Calculated properties

Task: estimate the r²SCAN+U result for FeScF5 [C2/c].
Answer: mean atomic volume 13.4 Å³ per atom

Q: What does r2SCAN give for Rh₄La₃CaO₁₄ [Pmma]?
A: The mean atomic volume is 12.7 Å³ per atom.

Q: What does r2SCAN give for Pd₂Li₅As [P4/mmm]?
A: The mean atomic volume is 13.7 Å³ per atom.

Task: estimate the r2SCAN result for Sc₁₂Ni₃N₁₂H₂ [P2₁/m].
Answer: mean atomic volume 10.7 Å³ per atom